crystal, space group, system, method, remark, result
purple gold (AuAl₂), No. 225, "fluorite lattice, pulled along [110], free to deform laterally and in shear", r2SCAN, -, true stress at 15% tensile strain 15.9 GPa; true stress at 17.5% tensile strain 16.1 GPa; true stress at 20% tensile strain 16.0 GPa; true stress at 22.5% tensile strain 15.8 GPa; true stress at 25% tensile strain 15.5 GPa
gas-phase dissociative electron attachment e⁻ + GeH3(SiMe3) → GeH2(SiMe3) + H⁻, -, -, CCSD(T)//ωB97X-D3(BJ), not checked against measurements, 0 K thermochemical threshold energy 2.74 eV
NH3 adsorbed on bare rutile SnO2(110), -, "coverage 0.78 per nm², intact", RPBE-D3//r²SCAN+rVV10, depends on the slab's thickness, adsorption energy (negative if bound) -1.58 eV
amorphous indium-gallium oxide (3:1 In:Ga), -, "O atom (bonded to 3 In and 1 Ga; 3.91 Å from the defect) at an O vacancy (charge +2; the missing O was bonded to 4 In and 1 Ga; nearest metals Ga at 2.2 Å, In at 2.2 Å, In at 2.4 Å, In at 2.5 Å and In at 2.6 Å)", r2SCAN, "not checked against measurements; a learned potential made the glass; includes a lasting rearrangement of the glass; without the cell's charged background, about 0.2 eV higher per unit of positive charge; with the core hole its sign may differ", initial-state O 1s core-level binding energy shift relative to the O average in the defect-free film 0.45 eV; initial-state chemical shift of the O 1s XPS binding energy from the same atom's defect-free value -0.09 eV
second intermediate in the aqueous cleavage of the Y-O bond of Y(OH)2(H2O)-OY(OH)2(H2O) (a cluster model of Y2O3) by HF with H3O⁺, -, "3 further explicit waters, etchant at 1 mol/L, its parts already together, a path on which the metal first binds the new group; at this point: with the bond whole and a new group other than water on the metal", B3LYP-D4/C-PCM, -, length of the Y–O bond to the leaving group 2.518 angstrom; d(Y–F) of the new bond 2.093 angstrom; angle between the newly bound group and the leaving group at the reaction center 169 °
intermediate complex in the ligand exchange MoO₂F₂ + AlCl₃ → MoO₂ClF + AlCl₂F in the gas phase, -, "total spin 0, having both the existing and the new bonds", r²SCAN-D4//ωB97X-D3(BJ), not checked against measurements, ΔH(298 K) relative to separated reactants -102.4 kJ/mol
transition state for the gas-phase ligand-exchange reaction RhCl₃ + Si₂H₆ → RhHCl₂ + SiH₃SiH₂Cl, -, on the triplet potential energy surface, ωB97X-D3(BJ), -, r(Rh–Cl) for the bond being broken 2.35 angstrom; MBO(Rh–Cl) for the breaking bond 0.71; r(Si–H) for the bond being broken 2.12 angstrom; MBO(Si–H) for the breaking bond 0.13; forming Rh–H bond length 1.50 angstrom; Mayer bond order of the forming Rh-H bond 0.80
gaseous AcOMe, -, name: methyl acetate, ωB97M-V//ωB97X-D3(BJ), not checked against measurements; the ion is at best metastable, adiabatic electron affinity for forming the anion as weakly bound fragments -0.37 eV; vertical photodetachment energy of the anion (loosely associated fragments) 3.82 eV
free pair of neutral helium and mercury atoms, -, "lowest-lying state found, central collision (b = 0), energy in the centre-of-mass frame", scalar-relativistic CCSD(T), not checked against measurements, internuclear separation at closest approach for E = 1000 eV 0.3081 angstrom; internuclear separation at closest approach for E = 3000 eV 0.1873 angstrom
"thermal ALD of TiAl on Al-terminated γ-TiAl(110) from Ti(CH3)Cl3, then Al(CH3)3", -, "doses: 10 Pa for 2 s then 100 Pa for 10 s, with 5 s purges", a mean-field microkinetic model on RPBE//rev-vdW-DF2 (worse than guessing on published processes), "this model missed its lab check; growth from the precursor alone may be false; the model has no sink for the precursor's carbon, so any that stays limits growth; saturation is unsure, as dense layers rebuild the surface; the cycles deposit an excess of the co-reactant's metal, with solid C favoured; the co-reactant alone keeps depositing its own metal; the precursor alone deposits more if its residues can form a compound", net per-cycle Al growth at 400 °C 2.1 atoms/nm²; net per-cycle Ti growth at 400 °C 0.00 atoms/nm²
Nb₃Au₂, No. 139, relaxed using the r2SCAN functional, LAK + Boltzmann transport with a constant relaxation time, the same calculation in r2SCAN missed its lab check on Hall coefficients for a constant mean free path, "ordinary low-field Hall coefficient RH for B ∥ a at 295 K (negative for electrons) 2.05 ×10⁻¹⁰ m³/C; ordinary Hall coefficient R0 in the low-field limit (T = 295 K, H ∥ c, negative for electrons) 1.76 ×10⁻¹⁰ m³/C; directional mean of the ordinary Hall coefficient for ωcτ ≪ 1 at 295 K (RH < 0 for electrons) 1.95 ×10⁻¹⁰ m³/C"
Cu2O(100) with 5.6 bridging OH per nm² (a model of copper's native oxide), -, "reaction O-H* + MoCl5 → O-MoCl4* + HCl at a full inhibitor layer of bis(dimethylamino)dimethylsilane (bound by SiMe2(NMe2)2 + H* → SiC4H12N* + C2H7N; 1.4 per nm²), less one molecule per cell,, 1.43 nm² cell, gas at 10 Pa", transition-state theory on r²SCAN+rVV10, not checked against measurements; with estimated vibrations, "log10 of the net rate per site in s⁻¹ at 250 °C, ignoring competing reactions 4.1; log10 of the net rate per site in s⁻¹ at 400 °C, ignoring competing reactions 4.1; log10 of the net rate per site in s⁻¹ at 550 °C, ignoring competing reactions 4.0"
tungsten(VI) oxide (WO₃), No. 14, Alᵢ center, HSE06, a lower state may be missing; a less sure level; may be too deep; the host's gap is unsure; this method missed its lab check, charge-state transition level (+3/+2) referenced to the VBM 2.96 eV; charge-state transition level (+3/+2) under the CBM 0.14 eV
Mo2N, I41/amd, Si on N's site, RPBE on r²SCAN geometries, "not checked against measurements; the host's order may not be its lowest; the perfect host can distort, which makes this less sure; the ideal crystal is unstable in this method", dissolution energy of Si with bulk Si and N₂ as reference states 3.28 eV
interstitial H in amorphous In-Ga-Zn oxide (In:Ga:Zn = 1:3:6), -, mean over sites, HSE06 (relaxed in HSE06), a learned potential made the glass; not checked against measurements; in r2SCAN it would probably ionise first at some sites, "lowest Em for one H jump from metal to metal, charge -1 0.77 eV"
*SiBrCl₃ → *SiBrCl₂ + *Cl on TaSi₂(101̄2) (Si-terminated), -, -, harmonic transition-state theory on optB88-vdW//rev-vdW-DF2, the same calculation in rev-vdW-DF2 missed its lab check on barriers, "log10 of the forward rate coefficient in s⁻¹ at 200 °C 7.0; log10 of the forward rate coefficient in s⁻¹ at 300 °C 7.9; log10 of the forward rate coefficient in s⁻¹ at 400 °C 8.6; 300 °C reverse rate constant per site at unit coverages, log10(k/s⁻¹) -1.2; log10 of the probability of reaction per surface impingement from the gas at 300 °C -4.1"